DFT results

Task: estimate the HSE06 result for nitrogen substituting for oxygen near the interface of amorphous Al2O3 on amorphous InGaZn4O7 (0.3 Å into the amorphous Al2O3 from interface 1) (remark: one site in one model; a metastable level; includes a wider rearrangement of the stack; this method missed its lab check).
Answer: +4/+3 trap level above the valence band edge of amorphous InGaZn4O7 1.53 eV, +1/0 trap level above the valence band edge of amorphous InGaZn4O7 1.28 eV and 0/-1 trap level above the valence band edge of amorphous InGaZn4O7 1.22 eV

Q: What does PBEsol give for beryllium (space group P63/mmc, no. 194) (in shear on (10-10) along [-12-10], other stresses relaxed) (remark: not checked against measurements)?
A: The critical engineering shear strain at the stress peak is 15.3 %.

Task: estimate the r2SCAN result for Ni substituting for Al at the Σ5 (310)[001] symmetric tilt grain boundary in CsCl-type IrAl (one solute atom per 0.85 nm²) (remark: not checked against measurements).
Answer: E_seg,min (from a substitutional site in bulk IrAl, negative if bound) -0.28 eV

Task: estimate the r2SCAN result for cleavage through a sheet of interstitial H in the (10-10) plane of GaN (space group P63mc) (wurtzite structure, 12.09 H per nm² or 2 per primitive cell of the plane, neutral cell, cut between atomic planes 1.84 Å apart, with Ga and N outermost on both sides) (remark: the guests' form in the crystal is probably only metastable).
Answer: unrelaxed separation energy at an opening displacement of 2.2 Å 1.501 J/m² and energy per unit area to pull the two halves far apart without relaxation 1.653 J/m²